Calculated properties

Task: estimate the HSE06 hybrid DFT result for the monoclinic HgSbTeI (010) surface in Cm (8.5 Å thick layer).
Answer: CBM depth below vacuum 3.87 eV